crystal; symmetry; case; method; remark; result
monoclinic hafnia; P2_1/c, #14; O-site N (N_O), charge 0, spin 1/2, on the O site with 3 Hf at a mean 2.08 Å, about C1 symmetry, nucleus: O with 3 Hf at 2.05 to 2.13 Å, 2.79 Å from the atom with the most spin; PBEsol on HSE06 geometries; this charge is never the stable one; "¹⁷O hyperfine coupling (A_xx + A_yy + A_zz)/3 -5.57 MHz; A_dip(¹⁷O) (A∥ = A_iso + 2A_dip) -6.39 MHz; ¹⁷O NQCC -0.45 MHz; net unpaired spin inside the atomic Voronoi polyhedron 0.041 electrons"
alpha-quartz silicon dioxide; P3_221, #154; defect pair of Si-site C and Si-site Al (C_Si–Al_Si), charge 0, spin 1/2, about C1 symmetry, nucleus: O with 1 Si at 1.66 Å, with the most spin; DFT-HSE06; -; "¹⁷O hyperfine coupling (A_xx + A_yy + A_zz)/3 -39.0 MHz; A_dip(¹⁷O) (A∥ = A_iso + 2A_dip) -135 MHz; ¹⁷O NQCC -15.7 MHz; η_EFG 0.46; net unpaired spin inside the atomic Voronoi polyhedron 0.929 electrons; net s-electron spin within the atom's projector augmented-wave sphere 0.012 electrons"
rutile titania; -; Ti-site Al (Al_Ti), charge +1, spin 1, about Cs symmetry, nucleus: O with 2 Ti at 1.87 to 2.06 Å and 1 Al at 1.92 Å, 2.66 Å from the atom with the most spin; DD-PBE0 on HSE06 geometries; -; "¹⁷O hyperfine coupling (A_xx + A_yy + A_zz)/3 -5.90 MHz; A_dip(¹⁷O) (A∥ = A_iso + 2A_dip) 3.16 MHz; ¹⁷O NQCC -1.96 MHz; net unpaired spin inside the atomic Voronoi polyhedron 0.071 electrons"
IGZO (InGaZnO4); P2/m, #10; defect pair of O-site N and Zn-site Li (N_O–Li_Zn), Ga and Zn ordered in rows, charge +1, spin 1/2, on the O site with 2 Ga and 2 Zn at a mean 2.03 Å, about C1 symmetry, nucleus: O with 2 Ga at 1.89 to 1.90 Å, 1 Li at 2.00 Å and 1 Zn at 2.21 Å, 3.35 Å from the atom with the most spin; DFT-HSE06; this charge is never the stable one; "¹⁷O hyperfine coupling (A_xx + A_yy + A_zz)/3 -6.27 MHz; A_dip(¹⁷O) (A∥ = A_iso + 2A_dip) -2.58 MHz; ¹⁷O NQCC 4.49 MHz; η_EFG 0.77; net unpaired spin inside the atomic Voronoi polyhedron 0.014 electrons; net s-electron spin within the atom's projector augmented-wave sphere 0.001 electrons"
wurtzite AlN; P63mc; O on N's site next to interstitial H, charge +1, spin 1/2, about Cs symmetry, nucleus: O with 4 Al at 1.93 to 1.98 Å, part of the defect, 2.32 Å from the atom with the most spin; DD-PBE0 on HSE06 geometries; this charge is never the stable one; "¹⁷O hyperfine coupling (A_xx + A_yy + A_zz)/3 -16.0 MHz; A_dip(¹⁷O) (A∥ = A_iso + 2A_dip) -4.52 MHz; ¹⁷O NQCC 0.30 MHz; net unpaired spin inside the atomic Voronoi polyhedron 0.025 electrons"
monoclinic ZrO2; P21/c; Cu on Zr's site, charge +2, spin 3/2, about C1 symmetry, nucleus: O with 2 Zr at 2.08 to 2.11 Å and 1 O at 2.28 Å, 2.73 Å from the atom with the most spin; DD-PBE0 on HSE06 geometries; "a lower, rearranged state exists; the ground state is unsure"; "¹⁷O hyperfine coupling (A_xx + A_yy + A_zz)/3 -14.3 MHz; A_dip(¹⁷O) (A∥ = A_iso + 2A_dip) -36.7 MHz; ¹⁷O NQCC -11.6 MHz; net unpaired spin inside the atomic Voronoi polyhedron 0.715 electrons"
α-Al2O3; R-3c; vacancy of Al next to interstitial H, charge -1, spin 1/2, about C1 symmetry, nucleus: O with 3 Al at 1.78 to 1.86 Å and 1 H at 2.04 Å, 3.14 Å from the atom with the most spin; DFT-HSE06; -; "¹⁷O hyperfine coupling (A_xx + A_yy + A_zz)/3 -3.35 MHz; A_dip(¹⁷O) (A∥ = A_iso + 2A_dip) -2.91 MHz; ¹⁷O NQCC -1.80 MHz; η_EFG 0.81; net unpaired spin inside the atomic Voronoi polyhedron 0.016 electrons; net s-electron spin within the atom's projector augmented-wave sphere 0.001 electrons"
diamond cubic Si; Fd-3m; interstitial C next to interstitial O, charge +1, spin 1/2, about Cs symmetry, nucleus: O with 3 Si at 1.77 to 1.84 Å, part of the defect, 2.53 Å from the atom with the most spin; DFT-HSE06; sensitive to the k-mesh; "¹⁷O hyperfine coupling (A_xx + A_yy + A_zz)/3 3.13 MHz; A_dip(¹⁷O) (A∥ = A_iso + 2A_dip) 0.39 MHz; ¹⁷O NQCC 6.08 MHz; η_EFG 0.39; net unpaired spin inside the atomic Voronoi polyhedron -0.001 electrons; p contribution to the site's PAW-sphere spin magnetisation -0.003 electrons"
hexagonal lanthana; -; O vacancy defect (Vac_O), charge -1, spin 1/2, on the O site with 6 La at a mean 2.73 Å, about C3v symmetry, nucleus: O with 4 La at 2.35 to 2.45 Å, 4.63 Å from the atom with the most spin, mean of 3 alike; DD-PBE0 on HSE06 geometries; "this charge is never the stable one; the defect's images may have set the spin's place"; "¹⁷O hyperfine coupling (A_xx + A_yy + A_zz)/3 -1.87 MHz; A_dip(¹⁷O) (A∥ = A_iso + 2A_dip) -0.21 MHz; ¹⁷O NQCC -0.47 MHz; net unpaired spin inside the atomic Voronoi polyhedron 0.003 electrons"
wurtzite ZnO; P63mc; Cu on Zn's site next to N on O's site, charge +2, spin 1, about Cs symmetry, nucleus: O with 1 N at 1.36 Å and 2 Zn at 2.11 Å, 1.36 Å from the atom with the most spin; DD-PBE0 on HSE06 geometries; -; "¹⁷O hyperfine coupling (A_xx + A_yy + A_zz)/3 -12.4 MHz; A_dip(¹⁷O) (A∥ = A_iso + 2A_dip) -13.7 MHz; ¹⁷O NQCC -10.8 MHz; net unpaired spin inside the atomic Voronoi polyhedron 0.224 electrons"
tetragonal STO; -; Ti-site Cu (Cu_Ti), charge -1, spin 1, about C1 symmetry, nucleus: O with 2 Ti at 1.95 to 2.00 Å and 2 Sr at 2.68 to 2.69 Å, 5.84 Å from the atom with the most spin, mean of 2 alike; DFT-HSE06; some of the distortion may be the host's own; "¹⁷O hyperfine coupling (A_xx + A_yy + A_zz)/3 -2.30 MHz; A_dip(¹⁷O) (A∥ = A_iso + 2A_dip) -0.88 MHz; ¹⁷O NQCC -1.37 MHz; η_EFG 0.03; net unpaired spin inside the atomic Voronoi polyhedron 0.010 electrons; net s-electron spin within the atom's projector augmented-wave sphere 0.001 electrons"
4H-silicon carbide; -; C-site O (O_C), 4H polytype, charge +1, spin 1/2, on the hexagonal site of C, about Cs symmetry, nucleus: O with 3 Si at 1.83 to 1.85 Å, part of the defect, 2.6 Å from the atom with the most spin; PBEsol on HSE06 geometries; -; "¹⁷O hyperfine coupling (A_xx + A_yy + A_zz)/3 -199 MHz; A_dip(¹⁷O) (A∥ = A_iso + 2A_dip) -6.85 MHz; ¹⁷O NQCC 5.39 MHz; net unpaired spin inside the atomic Voronoi polyhedron 0.098 electrons"